{"compound": "GeSi4", "space_group": "I-4m2, No. 119", "method": "HSE", "mean atomic volume [Å³ per atom]": 20.6}
{"compound": "Cd3Hg2S5", "space_group": "R3m", "system": "-3% uniaxial strain along [0001], other dimensions held", "method": "SevenNet-l3i5+D3(BJ) (machine-learned potential)", "frequency of the lowest Γ-point optical mode (negative values denote imaginary frequencies) [cm-1]": 16.43}